{"compound": "clean β-Si3N4(0001) slab", "system": "surface N atom (bonded to 3 Si, and to Hf of the adsorbate; level with the adsorbate-free surface's top heavy atom) beside reacted HfCp(NMe2)3 (split into C11H22HfN3 (on N and Si) and H (on N)), surface coverage 0.67 nm⁻²", "method": "r2SCAN ΔSCF on r2SCAN+rVV10 geometries", "remark": "its lab check passed, but had no case like this; the surface is metastable, as it has a lower form; other products may be lower", "core-level N 1s binding energy (from the vacuum level of the adsorbate-free surface, calibrated to one measured line) [eV]": 402.66, "core-level N 1s binding-energy shift (relative to the substrate's own line) [eV]": 0.02, "initial-state part of the N 1s shift (relative to the substrate's own line) [eV]": 0.25, "final-state (screening) part of the N 1s shift (relative to the substrate's own line) [eV]": -0.23}
{"compound": "Bi monomer on Mg(0001)", "method": "transition-state theory on PBEsol with r2SCAN+rVV10's prefactor", "remark": "the same calculation in r2SCAN+rVV10 missed its lab check on barriers", "rate per path of hopping in the easiest direction (25 °C) [s⁻¹]": 2.8e+10, "rate per path of hopping in the easiest direction (100 °C) [s⁻¹]": 6e+10}
{"compound": "surface reaction CCCC(CF)O* → CCCC(C)O* + F* over η2-CuAl(001) (Al/Cu termination, b < c < a setting)", "method": "harmonic transition-state theory on rev-vdW-DF2", "remark": "this method missed its lab check on barriers; the surface itself rearranges", "log10 of the forward rate constant in s⁻¹ (200 °C)": 9.5, "log10 of the forward rate constant in s⁻¹ (300 °C)": 10.2, "log10 of the forward rate constant in s⁻¹ (400 °C)": 10.7, "log10 of the backward rate constant in s⁻¹ (300 °C, per site at unit coverages)": -9.1}
{"compound": "a free-standing (001) film of 6 cation layers cut from antipolar orthorhombic (Pbca) ZrO2", "system": "indexed on a 10.1 × 5.3 × 5.1 Å cell, bare, doped with 2 Gd for Zr and 1 O vacancy per 53 Å² cell, dopants in the second cation layer", "method": "r2SCAN+rVV10", "remark": "this method missed its lab check; the doped film is only metastable with the dopants in the middle; includes a rearrangement of a face with the dopants in the middle", "segregation energy from the film's middle (negative if favorable) [eV per Gd]": -0.609}
{"compound": "amorphous In-Zn oxide (In:Zn = 5:1)", "system": "O atom (bonded to 3 In and 1 Zn; 3.20 Å from the defect) at an O vacancy (charge 0; the missing O was bonded to 3 In; nearest metals In at 1.8 Å, In at 1.9 Å, In at 2.4 Å, Zn at 3.0 Å and In at 3.8 Å)", "method": "HSE06 on r2SCAN geometries", "remark": "such values missed their lab check; a learned potential made the glass; the sign means little, as η is near 1", "quadrupole coupling C_Q of ¹⁷O [MHz]": -1.15}
{"compound": "ZrSiO4", "space_group": "I41/amd, #141", "system": "H–La defect pair (H_i–La_Zr), most stable geometry for each charge state", "method": "HSE", "remark": "the pair may not be bound; not checked against measurements", "transition level above valence band (0/-2) [eV]": 5.00, "pressure coefficient of the transition level's height above the valence band (0/-2) [meV/GPa]": 5, "pressure coefficient of the transition level's depth below the conduction band (0/-2) [meV/GPa]": 23}
{"compound": "a 6-atom Bi cluster on monolayer MoSe2", "system": "lowest form found, unreacted with the surface", "method": "r2SCAN+rVV10", "remark": "this method missed its lab check", "binding energy per atom against isolated adatoms (positive if bound) [eV]": 1.77, "energy to detach one atom as an isolated adatom [eV]": 2.15, "binding energy per atom against free atoms (positive if bound) [eV]": 2.10, "energy to split into adsorbed clusters of 4 and 2 atoms [eV]": 1.39, "energy to split into adsorbed clusters of 3 and 3 atoms [eV]": 2.33}
{"compound": "Ti2CN", "space_group": "I41/amd, #141", "system": "vanadium diffusion by exchange with a vacancy, ordered-alloy cell, substitutional defect at Ti as a complex with a Ti monovacancy", "method": "optB86b-vdW on r2SCAN geometries", "remark": "not checked against measurements", "solute-vacancy binding energy (positive if they attract) [eV]": 0.17}